formula  space group  system  theory  remark  work function [eV]
(100) BaFe2Se4 surface  I4/m  11.5 Å film  MVS  doubtful  5.7
(100) LaNiGa3 surface  I-4m2  4.2 Å film  GGA-PBEsol  -  4.1
(100) Sr2GaSbP surface  P21/m  20.9 Å film  mBEEF  doubtful: the cells may differ in a second way, such as a distortion that only some of them made, so their differences needn't come from the stated change  3.2
(110) ScV2 surface  I4/mmm  11.2 Å film  r²SCAN  -  4.0
La6In2N  -  (111) surface slab, about 12 Å thick (on the ordered crystal's own axes), with Tl for the outermost In  HSE03  doubtful: this k-mesh is coarse for a metal  3.1
(110) CrAs2 surface  Cmc21  8.8 Å film  r2SCAN+rVV10  -  4.3
Au4Ag3In2  -  (001) surface slab, about 8 Å thick (on the ordered crystal's own axes)  LDA  -  4.5
PdGa3  -  (100) surface slab, about 8 Å thick, with Al for the outermost Ga  GGA-PBEsol  -  4.1